Calculated properties

| formula | symmetry | system | theory | remark | result |
|---|---|---|---|---|---|
| NaRuBiSbO6 | R3 | -1.2% biaxial strain parallel to (0001) | CHGNet 0.3.0 (machine-learned potential) | - | strain energy per atom 1.656 meV per atom; ⟨σ∥⟩ (tension positive) -1.490 GPa |
| Co3Si | P63/mmc | +1% uniaxial deformation along [0001] | PET-OMAD-S (machine-learned potential) | - | strain energy per atom 1.269 meV per atom; σ (uniaxial, tension positive) 3.991 GPa |
| Ta2N | P-31m | -1.5% biaxial strain in the (0001) plane | HSE06 | doubtful | strain energy per atom 10.04 meV per atom |
| RhCo2Ni | Pmm2 | -0.75% biaxial strain parallel to (001) | MACE-MPA-0 (machine-learned potential) | - | strain energy per atom 1.638 meV per atom; ⟨σ∥⟩ (tension positive) -2.975 GPa |
| ordered AgAl0.75Ga0.25Te2 | Cm | -1.5% uniaxial deformation along [001] | SevenNet-l3i5 (machine-learned potential) | - | strain energy per atom 0.780 meV per atom; σ (uniaxial, tension positive) -0.521 GPa |
| Cd3Be2Se4Te | R3m | +3% uniaxial strain along [0001] | PBEsol | - | strain energy per atom 5.949 meV per atom; σ (uniaxial, tension positive) 2.655 GPa |
| Pb7Se3Te4 | R-3m | +1.6% uniaxial deformation along [0001] | SCAN | - | strain energy per atom 1.107 meV per atom; σ (uniaxial, tension positive) 0.715 GPa |
| HfNb3O8 | R-3m | -2% biaxial strain parallel to (0001) | PET-OMAD-S (machine-learned potential) | - | strain energy per atom 8.730 meV per atom; ⟨σ∥⟩ (tension positive) -7.122 GPa |
| Nb2MoO8 | Cmm2 | (001) in-plane biaxial strain of +3%, no out-of-plane cell relaxation | r2SCAN | doubtful: two programs disagree under PBEsol | strain energy per atom 37.07 meV per atom |
| InSe | C2/m | +2% uniaxial deformation along [100] | r2SCAN+D3(BJ) | doubtful: it relaxed to a cell whose proportions differ from the given one's by over 8% | strain energy per atom 2.444 meV per atom; σ (uniaxial, tension positive) 1.499 GPa |
| In4Al2P5As | P3m1 | -0.8% biaxial strain in the (0001) plane | GFN1-xTB (tight binding) | - | strain energy per atom 1.173 meV per atom; ⟨σ∥⟩ (tension positive) -0.964 GPa |
| Mg2Sc6O | Fm-3m | -3% biaxial strain parallel to (110) | PET-OMat-S (machine-learned potential) | - | strain energy per atom 15.59 meV per atom; ⟨σ∥⟩ (tension positive) -4.018 GPa |